Q: What does GGA-PBEsol give for tetragonal P42/nmc ZrO2 with Ca substituting 3.12% of the cation sites and charge-compensating vacancies on 1.56% of the O sites (epitaxial constraint: polar phase (111), biaxial strain +2%, orientation of lowest energy for this phase, 1 SQS, Zr31CaO63) (remark: the same calculation in r2SCAN+rVV10 missed its lab check; the tetragonal cell is distorted, and is tetragonal only on average)?
A: The one third of the trace of the static dielectric tensor at fixed strain is 43.7, the clamped static out-of-plane κ for a fourfold axis about 55° to the film normal is 30.9, the smallest principal component of the clamped static dielectric tensor is 22.3, the intermediate principal value of the clamped static dielectric tensor is 38.1 and the largest eigenvalue of the static dielectric tensor at fixed strain is 70.8.

Task: estimate the r²SCAN+rVV10 result for monoclinic P21/c HfO2 with 6.25% cation-site Y doping and 1.56% of O sites vacant for charge compensation (epitaxial constraint: polar phase (001), biaxial strain 0%, orientation of lowest energy for this phase, 1 SQS, Hf30Y2O63) (remark: not checked against measurements).
Answer: one third of the trace of the static dielectric tensor at fixed strain 17.1, zero-frequency out-of-plane permittivity, strain-clamped, with the long axis along the film normal and an in-plane twofold axis 14.7, one third of the trace of the optical dielectric tensor 4.54, smallest principal component of the clamped static dielectric tensor 14.3, intermediate principal value of the clamped static dielectric tensor 18.3 and largest eigenvalue of the static dielectric tensor at fixed strain 18.8

Q: What does GGA-PBEsol give for germanium-doped ZrO2 in the polar Pca2_1 phase, Ge on 6.25% of cation sites ((001) film, +2% biaxial strain, one Zr30Ge2O64 SQS) (remark: not checked against measurements)?
A: The one third of the trace of the static dielectric tensor at fixed strain is 30.7, the κ along the surface normal of the film (static, fixed strain) is 33.1, the one third of the trace of the optical dielectric tensor is 5.44, the static dielectric constant along the long a axis at fixed strain is 22.4, the static relative permittivity ε_r along the b axis at constant strain is 36.5 and the static k value along the polar c axis at fixed strain is 33.1.

Q: What does GGA-PBEsol give for monoclinic (P21/c) Hf0.5Zr0.5O2 with Dy on 12.5% of the cation sites and compensating vacancies on 3.12% of the O sites (stress-free, one quasi-random Hf14Zr14Dy4O62 cell)?
A: The one third of the trace of the static dielectric tensor at fixed strain is 19.1, the smallest principal component of the clamped static dielectric tensor is 16.5, the intermediate principal value of the clamped static dielectric tensor is 19.6 and the largest eigenvalue of the static dielectric tensor at fixed strain is 21.4.

Q: What does r²SCAN+rVV10 give for polar orthorhombic (Pca21) ZrO2 with N on 3.12% of the anion sites and compensating vacancies on 1.56% of the O sites ((001)-oriented film, 0% biaxial strain, Zr32O61N2 supercell) (remark: not checked against measurements)?
A: The one third of the trace of the static dielectric tensor at fixed strain is 24.9, the κ along the surface normal of the film (static, fixed strain) is 27.3, the one third of the trace of the optical dielectric tensor is 5.14, the static dielectric constant along the long a axis at fixed strain is 21.5, the static relative permittivity ε_r along the b axis at constant strain is 26.0 and the static k value along the polar c axis at fixed strain is 27.3.

Task: estimate the r²SCAN+rVV10 result for monoclinic P21/c ZrO2 with 3.12% cation-site Mn doping and 1.56% of O sites vacant for charge compensation (fully relaxed Zr31MnO63 supercell, one special quasi-random structure).
Answer: one third of the trace of the static dielectric tensor at fixed strain 19.4, smallest principal component of the clamped static dielectric tensor 16.2, intermediate principal value of the clamped static dielectric tensor 20.4 and largest eigenvalue of the static dielectric tensor at fixed strain 21.6

Q: What does LDA give for monoclinic P21/c ZrO2 with 18.8% cation-site Lu doping and 4.69% of O sites vacant for charge compensation (fully relaxed Zr26Lu6O61 supercell, one special quasi-random structure) (remark: the monoclinic phase is strongly distorted)?
A: The one third of the trace of the static dielectric tensor at fixed strain is 19.1, the smallest principal component of the clamped static dielectric tensor is 17.3, the intermediate principal value of the clamped static dielectric tensor is 19.3 and the largest eigenvalue of the static dielectric tensor at fixed strain is 20.7.

Task: estimate the GGA-PBEsol result for monoclinic (P21/c) HfO2 with Gd on 6.25% of the cation sites, Ti on 3.12% of the cation sites and compensating vacancies on 1.56% of the O sites (stress-free, one quasi-random Hf29Gd2TiO63 cell).
Answer: one third of the trace of the static dielectric tensor at fixed strain 18.5, smallest principal component of the clamped static dielectric tensor 15.8, intermediate principal value of the clamped static dielectric tensor 18.9 and largest eigenvalue of the static dielectric tensor at fixed strain 20.8

Q: What does r²SCAN+rVV10 give for monoclinic (P21/c) ZrO2 with Lu on 12.5% of the cation sites and compensating vacancies on 3.12% of the O sites (stress-free, one quasi-random Zr28Lu4O62 cell)?
A: The one third of the trace of the static dielectric tensor at fixed strain is 18.7, the smallest principal component of the clamped static dielectric tensor is 15.9, the intermediate principal value of the clamped static dielectric tensor is 19.8 and the largest eigenvalue of the static dielectric tensor at fixed strain is 20.4.

Q: What does HSE give for monoclinic P21/c ZrO2 co-doped with Lu (3.12%) and Ta (3.12%) on the cation sublattice (fully relaxed Zr30LuTaO64 supercell, one special quasi-random structure)?
A: The one third of the trace of the static dielectric tensor at fixed strain is 19.4, the smallest principal component of the clamped static dielectric tensor is 16.2, the intermediate principal value of the clamped static dielectric tensor is 20.1 and the largest eigenvalue of the static dielectric tensor at fixed strain is 21.8.

Q: What does LDA give for monoclinic P21/c Hf0.5Zr0.5O2 co-doped with Ga (9.38%) and V (9.38%) on the cation sublattice (fully relaxed Hf13Zr13Ga3V3O64 supercell, one special quasi-random structure)?
A: The one third of the trace of the static dielectric tensor at fixed strain is 21.7, the smallest principal component of the clamped static dielectric tensor is 16.8, the intermediate principal value of the clamped static dielectric tensor is 23.2 and the largest eigenvalue of the static dielectric tensor at fixed strain is 25.2.

Task: estimate the GGA-PBEsol result for polar orthorhombic (space group No. 29, Pca2_1) Hf0.5Zr0.5O2 containing Nb on 12.5% of cation sites and compensating cation-site vacancies on 3.12% of cation sites (fully relaxed Zr14Hf13Nb4O64 supercell, one special quasi-random structure).
Answer: one third of the trace of the static dielectric tensor at fixed strain 26.7, static dielectric constant along the long a axis at fixed strain 23.4, static relative permittivity ε_r along the b axis at constant strain 27.8 and static k value along the polar c axis at fixed strain 29.0

Task: estimate the LDA result for the polar Pca2₁ phase of ZrO2 with 6.25 cat.% La and 6.25 cat.% Ta ((001) film, +2% biaxial strain, one Zr28La2Ta2O64 SQS) (remark: not checked against measurements).
Answer: one third of the trace of the static dielectric tensor at fixed strain 28.9, κ along the surface normal of the film (static, fixed strain) 29.4, one third of the trace of the optical dielectric tensor 5.52, static dielectric constant along the long a axis at fixed strain 24.0, static relative permittivity ε_r along the b axis at constant strain 33.1 and static k value along the polar c axis at fixed strain 29.4

Task: estimate the GGA-PBEsol result for an anatase cell of 8 TiO2 units with 1 Gd and 1 Ta occupying Ti positions (energetically most favorable arrangement found, stress-free cell (P1), referred to ideal anatase axes with a ≤ b, mechanically clamped single-domain response at 0 K) (remark: the same calculation in r2SCAN+rVV10 missed its lab check; the cell is polar, so this may be a frozen ferroelectric's response).
Answer: average static dielectric constant 45.5, total (electronic + ionic) dielectric constant along a 55.8, ε_b(0) 56.1 and zero-frequency relative permittivity for E ∥ c 24.5

Q: What does HSE give for polar orthorhombic Hf0.5Zr0.5O2 (space group 29) with cation-site Gd at 18.8% and compensating O vacancies on 4.69% of the O sublattice (fully relaxed Hf13Zr13Gd6O61 supercell, one special quasi-random structure) (remark: the polar phase is strongly distorted; a more distorted form of the stress-free polar phase is lower)?
A: The one third of the trace of the static dielectric tensor at fixed strain is 24.4, the static dielectric constant along the long a axis at fixed strain is 21.0, the static relative permittivity ε_r along the b axis at constant strain is 23.9 and the static k value along the polar c axis at fixed strain is 28.3.

Task: estimate the r²SCAN result for tetragonal P42/nmc Hf0.5Zr0.5O2 with Sc substituting 12.5% of the cation sites and charge-compensating vacancies on 3.12% of the O sites (epitaxial constraint: polar phase (001), biaxial strain 0%, orientation of lowest energy for this phase, 1 SQS, Hf14Zr14Sc4O62) (remark: the same calculation in r2SCAN+rVV10 missed its lab check; the tetragonal cell is distorted, and is tetragonal only on average).
Answer: one third of the trace of the static dielectric tensor at fixed strain 36.7, static permittivity normal to the film at fixed strain, with its fourfold axis in the film's plane 44.4, smallest principal component of the clamped static dielectric tensor 19.2, intermediate principal value of the clamped static dielectric tensor 35.7 and largest eigenvalue of the static dielectric tensor at fixed strain 55.3